Simulation summary

Within PBE0, Hf1 S4 Sn1 in Pc is found to have a calculated band gap of 1.72 eV.
Hg6 Pb1 Te7 in R3m was studied in DFT-PBE, where its formation energy equals -0.16 eV per atom.